Computed values

Q: What does r²SCAN+rVV10 with HSE06 band edges give for a substitutional zinc impurity at the germanium site in triclinic Ge4Se3S (No. 2) (ordered alloy, Wyckoff position 2i, coordination 1 S + 2 Se, d_avg = 2.53 Å, Δμ = 0 relative to the pure elements) (remark: not checked against measurements)?
A: The defect formation energy at mid-gap is -0.43 eV and the q minimizing the formation energy E_f(q) at E_F = E_g/2 above the VBM is 0.00 e.

Task: estimate the rev-vdW-DF2 with HSE06 band edges result for fluorine in an interstitial position in tetragonal Al2SbAs (No. 115) (ordered alloy, chemical potentials referenced to the elemental phases) (remark: a lower state may be missing; not checked against measurements).
Answer: defect formation energy at mid-gap -3.30 eV and q minimizing the formation energy E_f(q) at E_F = E_g/2 above the VBM -1 e

Q: What does r²SCAN with HSE06 band edges give for a substitutional rhodium impurity at the zinc site in cubic Zn4SeS3 (No. 215) (ordered alloy, chemical potentials referenced to the elemental phases) (remark: not checked against measurements)?
A: The defect formation energy at mid-gap is 2.52 eV and the q minimizing the formation energy E_f(q) at E_F = E_g/2 above the VBM is 0.00 e.

Q: What does HSE give for a substitutional silicon impurity at the oxygen site in tetragonal BaTiO3 (1b site, 2 Ti neighbours, mean distance 2.05 Å, μ_i = μ_i(elemental phase)) (remark: the perfect host is probably unstable at 0 K; a lower state may be missing; an unsure finite-size correction; not checked against measurements)?
A: The defect formation energy at mid-gap is 0.79 eV, the q minimizing the formation energy E_f(q) at E_F = E_g/2 above the VBM is 6 e and the formation energy at the VBM for charge state +6 is -9.25 eV.

Q: What does r²SCAN with HSE06 band edges give for a substitutional bismuth impurity at the zinc site in cubic MgZn3Se4 (No. 215) (ordered alloy, chemical potentials referenced to the elemental phases) (remark: not converged with the cell's size; not checked against measurements)?
A: The defect formation energy at mid-gap is 2.07 eV and the q minimizing the formation energy E_f(q) at E_F = E_g/2 above the VBM is 1 e.

Q: What does r²SCAN with HSE06 band edges give for arsenic in an interstitial position in inverse spinel Zn2SnO4 (No. 91) (μ_i = μ_i(pure element) for every species) (remark: a lower state may be missing; an unsure finite-size correction; not checked against measurements)?
A: The defect formation energy at mid-gap is 1.46 eV and the q minimizing the formation energy E_f(q) at E_F = E_g/2 above the VBM is 3 e.

Q: What does r²SCAN+rVV10 with HSE06 band edges give for Ru on Ga's site in GaAlSb2 (P-4m2) (an ordered alloy, with the pure elements as reservoirs) (remark: not checked against measurements)?
A: The defect formation energy at mid-gap is 2.39 eV and the q minimizing the formation energy E_f(q) at E_F = E_g/2 above the VBM is 1 e.

Q: What does HSE give for a substitutional germanium impurity at the antimony site in cubic Al4Sb3As (No. 215) (ordered alloy, chemical potentials referenced to the elemental phases) (remark: not checked against measurements)?
A: The defect formation energy at mid-gap is 0.78 eV, the q minimizing the formation energy E_f(q) at E_F = E_g/2 above the VBM is -1 e, the formation energy at the VBM for charge state 0 is 1.26 eV and the formation energy at the VBM for charge state -1 is 1.49 eV.

Task: estimate the r²SCAN+rVV10 with HSE06 band edges result for a substitutional iron impurity at the molybdenum site in 2H-MoSe2 (dopant-favourable growth limit, (Δμ_Fe, Δμ_Mo) = (-0.64, -1.89) eV with respect to the elements) (remark: not checked against measurements).
Answer: defect formation energy at mid-gap 1.69 eV

Q: What does rev-vdW-DF2 with HSE06 band edges give for a substitutional phosphorus impurity at the aluminum site in cubic Al8SbAs7 (No. 216) (ordered-alloy host, Wyckoff position 16e, coordinated by 3 As and 1 Sb (mean bond length 2.49 Å), elemental reservoirs) (remark: not checked against measurements)?
A: The defect formation energy at mid-gap is 2.23 eV and the q minimizing the formation energy E_f(q) at E_F = E_g/2 above the VBM is 1 e.

Q: What does rev-vdW-DF2 with HSE06 band edges give for potassium in an interstitial position in tetragonal MgZnSe2 (No. 115) (ordered alloy, chemical potentials referenced to the elemental phases) (remark: a lower state may be missing; not checked against measurements)?
A: The defect formation energy at mid-gap is 0.82 eV and the q minimizing the formation energy E_f(q) at E_F = E_g/2 above the VBM is 1 e.

Task: estimate the HSE result for a substitutional platinum impurity at the indium site in monoclinic InAl7N8 (No. 8) (ordered alloy, chemical potentials referenced to the elemental phases) (remark: a hybrid suits this metal reservoir poorly; not checked against measurements).
Answer: defect formation energy at mid-gap 3.86 eV, q minimizing the formation energy E_f(q) at E_F = E_g/2 above the VBM 0.00 e, formation energy at the VBM for charge state +2 1.71 eV, formation energy at the VBM for charge state +1 2.37 eV, formation energy at the VBM for charge state 0 3.86 eV and formation energy at the VBM for charge state -1 6.60 eV